With PBEsol ΔSCF on r²SCAN geometries, we obtain for a W atom (bonded to 1 O at 2.10 Å and 8 W at 2.62 to 3.15 Å; in the electrode's outer plane) in a stack of amorphous Al₂O₃ film between (110)-oriented tungsten electrodes (remark: atoms' shifts narrowly missed their lab check; one small model of the interface; the stack has a lower, rebuilt form) a Fermi-level-referenced W 4f7/2 binding energy (calibrated with one measured line) of 30.92 eV, a W 4f core-level shift relative to the mean binding energy inside the electrode of -0.22 eV, an initial-state contribution to the W 4f core-level shift relative to the mean line inside the electrode of -0.14 eV and a final-state (screening) contribution to the W 4f binding-energy shift, referenced to the electrode-interior average of -0.08 eV.
Calculations on a W atom (in Cl4W; bonded to 4 Cl, and to 3 Pt of the surface) of the adsorbed product of the step WCl5 → WCl4* + Cl* on bare Pt(111) slab (coverage 0.94 per nm²) with r²SCAN ΔSCF on r²SCAN+rVV10 geometries (remark: its lab check passed, but had no case like this; the program warned about the relaxation's electronic state; its calibration, in a metal, may not carry over; the product may have lower forms; less sure for a transition metal in a compound) yield a W 4f7/2 BE (vs. E_F, one-point calibration to experiment) of 33.05 eV.
Calculations on a surface W atom (bonded to 10 W, and to C of the adsorbate; 0.1 Å below the adsorbate-free surface's top heavy atom; one of 2 alike) beside intact adsorbed RuCpEt(CO)2 on bare W(110) slab (coverage 0.88 per nm²) with RPBE ΔSCF on r²SCAN+rVV10 geometries (remark: its lab check passed, but had no case like this) yield a W 4f7/2 BE (vs. E_F, one-point calibration to experiment) of 30.99 eV and a binding energy offset of the tungsten 4f7/2 photoemission peak from the substrate's own peak of -0.40 eV.
Calculations on a W atom (bonded to 1 H at 1.87 Å and 10 W at 2.61 to 3.27 Å; bonded to the added H; in the electrode's outer plane) at H on O's site (1.8 Å into the monoclinic HfO2(010) from the electrode's outer plane) in a stack of W(110)/m-HfO₂(010)/W(110) (+5.6 O/nm²) with PBEsol ΔSCF on r²SCAN geometries (remark: atoms' shifts narrowly missed their lab check; one small model of the interface; includes a wider rearrangement of the stack) yield a Fermi-level-referenced W 4f7/2 binding energy (calibrated with one measured line) of 30.81 eV, a W 4f core-level shift relative to the mean binding energy inside the defect-free electrode of -0.33 eV, an initial-state component of the W 4f binding-energy shift, referenced to the average peak position inside the electrode in the defect-free structure of -0.16 eV and a final-state contribution to the W 4f core-level shift relative to the mean line inside the electrode without the defect of -0.17 eV.
With r²SCAN ΔSCF on r²SCAN+rVV10 geometries, we obtain for a W atom (bonded to O and 4 Cl, and to 2 Ir of the surface) of intact adsorbed WOCl4 on bare Ir(111) slab (coverage 0.98 per nm²) (remark: its lab check passed, but had no case like this; partly dissociated, with a bond stretched by over 18%; its calibration, in a metal, may not carry over; at best metastable, as a reacted form is lower; less sure for a transition metal in a compound) a W 4f7/2 BE (vs. E_F, one-point calibration to experiment) of 33.02 eV.
Calculations on a W atom (in F5W; bonded to 5 F, and to O of the surface) of the adsorbed product of the step O-H* + WF6 → O-WF5* + HF on Si0.5Ge0.5(100), with OH on each dimer's Si and H on its Ge, on alternate sides of the row (coverage 0.82 per nm²) with r²SCAN ΔSCF on r²SCAN+rVV10 geometries (remark: its lab check passed, but had no case like this; one random arrangement of the alloy; its calibration, in a metal, may not carry over; the product may have lower forms; less sure, as electrons probably drifted into a level that the hole pulls down; functionals disagree widely; less sure for a transition metal in a compound) yield a binding energy E_b of the tungsten 4f7/2 level with respect to the vacuum level of the surface without adsorbates (calibrated to one measured line) of 40.22 eV.
Calculations on a W atom (in ClW; bonded to Cl, and to 4 Ta of the surface) of reacted WCl5 (split into ClW (on Ta) and 4 × Cl (on Ta)) on bare Ta(110) (coverage 0.81 per nm²) with r²SCAN ΔSCF on r²SCAN+rVV10 geometries (remark: its lab check passed, but had no case like this; its calibration, in a metal, may not carry over; other products may be lower; less sure for a transition metal in a compound) yield a W 4f7/2 BE (vs. E_F, one-point calibration to experiment) of 30.46 eV.
Calculations on a W atom (in Cl3OW; bonded to O and 3 Cl, and to 3 Co of the surface) of reacted WOCl4 (split into Cl3OW (on Co) and Cl (on Co)) on bare Co(0001) (coverage 1.19 per nm²) with RPBE ΔSCF on r²SCAN+rVV10 geometries (remark: its lab check passed, but had no case like this; its calibration, in a metal, may not carry over; other products may be lower; less sure for a transition metal in a compound) yield a W 4f7/2 BE (vs. E_F, one-point calibration to experiment) of 32.57 eV.
Calculations on a W atom (in F4W; bonded to 4 F, and to 2 O of the surface) of the adsorbed product of the step WF5* → WF4* + F* (earlier: WF6 dissociates at its bond to F) on bare monoclinic-phase HfO₂ (1̄11) substrate (coverage 0.76 per nm²) with HSE06 ΔSCF on r²SCAN+rVV10 geometries (remark: its lab check passed, but had no case like this; its calibration, in a metal, may not carry over; the product may have lower forms; less sure, as electrons probably drifted into a level that the hole pulls down; less sure for a transition metal in a compound) yield a binding energy E_b of the tungsten 4f7/2 level with respect to the vacuum level of the surface without adsorbates (calibrated to one measured line) of 42.14 eV.
Calculations on a W atom (bonded to 2 O at 2.10 to 2.18 Å and 8 W at 2.66 to 3.21 Å; bonded to the added O; in the electrode's outer plane) at interstitial O (1.2 Å outside the electrode's outer plane) in a stack of W(110)–amorphous SiO₂–W(110) junction with O added at an areal density of 1.8 nm⁻² with LAK ΔSCF on r²SCAN geometries (remark: atoms' shifts narrowly missed their lab check; one small model of the interface; the stack has a lower, rebuilt form) yield a Fermi-level-referenced W 4f7/2 binding energy (calibrated with one measured line) of 31.52 eV and a W 4f core-level shift relative to the mean binding energy inside the defect-free electrode of 0.34 eV.